Simulation summary

Formula, Space group, System, Functional, Remark, Result, experiment
w-BAs, -, under biaxial strain of +1% in the (10-10) plane, BEEF-vdW, -, strain energy Es 2.897 meV/atom; average in-plane stress (tensile positive) 3.296 GPa, -
monoclinic NaTlCdS2, No. 12, -, DFT-r2SCAN, -, enthalpy of formation -0.84 eV/atom, -
orthorhombic Hf3TiIn, No. 44, +3% axial strain along [100] at fixed cross-section, DFT-HSE06, -, calculated band gap 0.00 eV, -
Sn3O4, P21/c, +1% uniaxial strain along [001], DFT (LDA), -, strain energy Es 0.375 meV/atom; uniaxial stress (tension positive) 0.861 GPa, -
cubic ZnGaAl, No. 216, -, DFT-HSE06, -, V/N 18.1 Å3/atom, -
monoclinic CdBiP, No. 5, -, DFT-r2SCAN, -, electronic DOS in a window of about ±0.2 eV centered on the Fermi energy 0.026 states/eV per atom, -
YGa3N4, I-42m, -, RPA@r2SCAN, -, enthalpy of formation -0.75 eV/atom, -
monoclinic BaZrAsPO8, No. 8, -, DFT-HSE06, -, calculated band gap 5.97 eV, -
orthorhombic SnTi3C2Ge2, No. 25, -, DFT-PBEsol, -, V/N 17.9 Å3/atom, -
triclinic Cs3RbTlBr5, No. 1, -, DFT-HSE06, -, polycrystalline shear wave velocity 1.182 km/s; ΘD (elastic) 109.4 K, -
tetragonal Cs2SnCl2I2, No. 139, under biaxial strain of +1.6% in the (100) plane, HISS+SOC, -, calculated direct band gap 2.149 eV; strain energy Es 2.033 meV/atom; average in-plane stress (tensile positive) 0.450 GPa, unstrained Cs2SnCl2I2 (I4/mmm): band gap = 2.62 eV
tetragonal Ta3Ga, No. 123, -, r2SCAN+SOC, doubtful, average vF 3.837 10⁵ m/s, -